Computed values

MoSi2 [I4/mmm], 0.2 at.% excess Si / r2SCAN + transition-state theory with r2SCAN vibrations (remark: this method missed its lab check on diffusion in compounds; a lower path may exist; may not be converged with the cell's size) / local Arrhenius slope −k_B ∂ln D/∂(1/T) at 300 °C for net-transport, non-tracer D of whole formula units within the basal plane: 4.42 eV / common logarithm of the basal-plane net-transport diffusivity (not the tracer value) of whole formula units in cm²/s at 100 °C: -63.1 / common logarithm of the basal-plane net-transport diffusivity (not the tracer value) of whole formula units in cm²/s at 300 °C: -42.2 / common logarithm of the basal-plane net-transport diffusivity (not the tracer value) of whole formula units in cm²/s at 400 °C: -36.4 / pre-exponential factor of the net-transport (non-tracer) diffusion coefficient of whole formula units in the basal plane: 0.0005 cm²/s / ΔV* of the net-transport diffusivity of whole formula units (not tracer), in the basal plane: -0.20 atomic volumes